Computed values

Fe_Mo with adjacent adsorbed H in monolayer 2H-MoS2 without substrate / HSE06 (remark: such sites, shapes and spins missed their lab check) / shortest Fe–S bond length, charge state +2 2.27 Å / Bader partial charge on the Fe atom, cell charge +2 0.93 e / shortest H–S bond length, charge state +2 1.35 Å / z(H) − z(outer atomic plane), charge state q = +2 1.20 Å / Bader partial charge on the H atom, cell charge +2 0.07 e / M_tot (spin only, q = +1) 2 μ_B